When the reaction [C8H17S]* + Hf(NMe2)4 → NMe2* + [C8H17S]Hf(NMe2)3 (Hf(NMe2)4 = tetrakis(dimethylamido)hafnium) at a full inhibitor layer of 1-octanethiol (bound by OctSH + OH* → C8H17S* + H2O; 4.2 per nm²) on a-HfO2 with an OH site density of 6.7 sites/nm² (1.19 nm² slab cell, gas phase at 10 Pa) is calculated with transition-state theory on r2SCAN+rVV10 (remark: not checked against measurements; a higher saddle may lie on the way; from a constrained structure, not a true saddle; one patch of a glass that a learned potential made; the separated products may be too high; with estimated vibrations), the log10 of net reaction events per site per second at 150 °C, disregarding competing reactions is -33.7, the log10 of net reaction events per site per second at 250 °C, disregarding competing reactions is -28.7 and the log10 of net reaction events per site per second at 350 °C, disregarding competing reactions is -25.4.
We ran transition-state theory on rev-vdW-DF2//r2SCAN+rVV10 on the reaction O-H* + Mo(MeCp)(CO)2(NO) → O-Mo(CO)2(NO)* + MeCpH (Mo(MeCp)(CO)2(NO) = dicarbonyl(methylcyclopentadienyl)(nitrosyl)molybdenum) at a full inhibitor layer of (dimethylamino)trimethylsilane (bound by SiMe3(NMe2) + H* → SiC3H9* + C2H7N; 2.8 per nm²) on amorphous SiO2 with 4.1 OH per nm² (1.45 nm² cell, gas at 10 Pa) (remark: not checked against measurements; a higher saddle may lie on the way; a structure isn't fully relaxed; from a constrained structure, not a true saddle; one patch of a glass that a learned potential made; the slab has a lower form; with estimated vibrations) and found that its log10 of net reaction events per site per second at 150 °C, disregarding competing reactions is -40.3, its log10 of net reaction events per site per second at 250 °C, disregarding competing reactions is -32.8 and its log10 of net reaction events per site per second at 350 °C, disregarding competing reactions is -27.7.
We ran transition-state theory on rev-vdW-DF2//r2SCAN+rVV10 on the reaction Mo(MeCp)(CO)2(NO) → O* + C8H7MoNO2* (Mo(MeCp)(CO)2(NO) = dicarbonyl(methylcyclopentadienyl)(nitrosyl)molybdenum) at a full inhibitor layer of acetylacetone (enol) (bound by Hacac → C5H7O2* + ½ H2; 3.4 per nm²), less one molecule per cell, on clean (100)-oriented TiN surface (1.78 nm² slab cell, gas phase at 10 Pa) (remark: not checked against measurements; from a constrained structure, not a true saddle; the rate leaves out the wait in a deeper state, so may be far too fast; the top may be a constrained point on the way into the layer; with estimated vibrations) and found that its log10 of net reaction events per site per second at 150 °C, disregarding competing reactions is -6.6.